Computed values

Sn5 cluster adsorbed on graphene, lowest-lying isomer found, unreacted with the support | PBEsol (remark: the same calculation in r2SCAN+rVV10 missed its lab check; the program warned about an electronic state) | E$_{bind}$ per atom, free-atom reference (positive = stable): 2.74 eV
a 6-atom Pt cluster on Ir(111), lowest form found, unreacted with the surface | PBEsol (remark: the same calculation in r2SCAN+rVV10 missed its lab check; a larger cell may hold a lower, longer shape; the program warned about an electronic state) | E$_{bind}$ per atom, free-atom reference (positive = stable): 5.99 eV
Pt_2 on F-terminated TiN(111), F filling every site of the next N layer, lowest-energy isomer located, incl. any surface reaction | PBEsol (remark: the same calculation in r2SCAN+rVV10 missed its lab check; may include a change of the surface itself; it reacts with the surface, and a lower structure may well be missing; the program warned about an electronic state; an idealized termination) | E$_{bind}$ per atom, free-atom reference (positive = stable): 4.51 eV
a 3-atom Mn cluster on bare Ge(100), with buckled dimers (p(2×2)), lowest form found, including any reaction with the surface | r²SCAN+rVV10 (remark: this method missed its lab check; may include a change of the surface itself; an atom lies within the surface; it reacts with the surface, and a lower structure may well be missing) | E$_{bind}$ per atom, free-atom reference (positive = stable): 2.95 eV
6-atom Ta cluster on the bare m-HfO$_{2}$($\bar{1}$11) surface, lowest-lying isomer found, unreacted with the support | HSE06+D3(BJ)//r²SCAN+rVV10 (remark: the same calculation in r2SCAN+rVV10 missed its lab check) | E$_{bind}$ per atom, free-atom reference (positive = stable): 5.93 eV
Sn_5 cluster on monolayer WSe$_{2}$, lowest-lying isomer found, unreacted with the support | PBEsol (remark: the same calculation in r2SCAN+rVV10 missed its lab check; the program warned about an electronic state; a cluster changed between flat and heaped in this method) | E$_{bind}$ per atom, free-atom reference (positive = stable): 2.81 eV
6-atom palladium cluster supported on hydroxylated α-Al$_{2}$O$_{3}$(0001) bearing 15.3 bridging OH per square nanometre, lowest-lying isomer found, unreacted with the support | HSE06+D3(BJ)//r²SCAN+rVV10 (remark: the same calculation in r2SCAN+rVV10 missed its lab check) | E$_{bind}$ per atom, free-atom reference (positive = stable): 1.99 eV | energy required to break up into separate 4- and 2-atom clusters on the surface: 2.07 eV
2-atom Pd nanocluster on the CH$_{3}$-capped Si(111) surface, one CH$_{3}$ per top Si atom, lowest-lying isomer found, unreacted with the support | r²SCAN+rVV10 (remark: this method missed its lab check; an atom lies within the surface; a much lower form may have been missed; rests on an intact structure that is metastable against reacting with the surface; a lower structure may have been missed; the heaped form may be barely stable, or a saddle) | E$_{bind}$ per atom, free-atom reference (positive = stable): 1.90 eV
6-atom ruthenium cluster supported on β-Si$_{3}$N$_{4}$(10$\bar{1}$0) bearing 4.5 NH$_{2}$ and 4.5 NH per square nanometre, lowest-lying isomer found, unreacted with the support | HSE06+D3(BJ)//r²SCAN+rVV10 (remark: the same calculation in r2SCAN+rVV10 missed its lab check) | E$_{bind}$ per atom, free-atom reference (positive = stable): 3.38 eV | energy required to break up into separate 4- and 2-atom clusters on the surface: 3.45 eV
Sn5/Ta(110), lowest-lying isomer found, unreacted with the support | PBEsol (remark: the same calculation in r2SCAN+rVV10 missed its lab check; the program warned about an electronic state) | E$_{bind}$ per atom, free-atom reference (positive = stable): 4.68 eV
Sn6/Mo(110), lowest-lying isomer found, unreacted with the support | PBEsol (remark: the same calculation in r2SCAN+rVV10 missed its lab check; a larger cell may hold a lower, longer shape; the program warned about an electronic state) | E$_{bind}$ per atom, free-atom reference (positive = stable): 4.82 eV
2-atom tin nucleus on the clean MgO(100) surface, lowest-lying isomer found, unreacted with the support | rev-vdW-DF2 (remark: the same calculation in r2SCAN+rVV10 missed its lab check; the program warned about an electronic state) | E$_{bind}$ per atom, free-atom reference (positive = stable): 2.25 eV
Sn3/Ru(0001), lowest-lying isomer found, unreacted with the support | PBEsol (remark: the same calculation in r2SCAN+rVV10 missed its lab check; the program warned about an electronic state) | E$_{bind}$ per atom, free-atom reference (positive = stable): 4.95 eV
4-atom Ta cluster on a free-standing MoS$_{2}$ monolayer with 1/16 of the top-layer S atoms removed, lowest-lying isomer found, unreacted with the support | HSE06+D3(BJ)//r²SCAN+rVV10 (remark: the same calculation in r2SCAN+rVV10 missed its lab check; rests on an intact structure that is metastable against reacting with the surface; the flat form isn't level) | E$_{bind}$ per atom, free-atom reference (positive = stable): 6.10 eV
Pt_2 on monolayer h-BN, lowest-lying isomer found, unreacted with the support | rev-vdW-DF2 (remark: the same calculation in r2SCAN+rVV10 missed its lab check; the program warned about an electronic state) | E$_{bind}$ per atom, free-atom reference (positive = stable): 2.51 eV
3-atom platinum nucleus on the clean GaN(10$\bar{1}$0) surface, lowest-lying isomer found, unreacted with the support | PBEsol (remark: the same calculation in r2SCAN+rVV10 missed its lab check; the program warned about an electronic state) | E$_{bind}$ per atom, free-atom reference (positive = stable): 4.82 eV